Calculated properties

- Cu4AgSn (F-43m): r2SCAN C11 160 GPa, C12 105 GPa, C44 40.0 GPa
- Sr₂PdPt₃Si₄ (P4̄m2, No. 115): r2SCAN C11 195 GPa, C12 64.7 GPa, C13 103 GPa, C33 172 GPa, C44 65.7 GPa, C66 26.4 GPa